According to r²SCAN with HSE06's shift, 78.6In2O3–21.4MgO glass (mol%) (remark: a learned potential made the glass) has a refractive index n at λ = 633 nm of 2.117. According to a learned potential, amorphous Si46Y34Al20 oxide has a dens. of 3.425 g/cm^3, an atomic density (N) of 73.86 atoms/nm³ and a ⟨CN_cation⟩ of 4.938. According to r²SCAN, 51.5Al2O3–48.5ZrO2 glass (mol%) (remark: a learned potential made the glass) has a static k value of 13.6. At the r²SCAN with HSE06's shift level, Ge42Sb14Te44 glass (remark: a learned potential made the glass) shows a refractive index n at λ = 1550 nm of 4.927.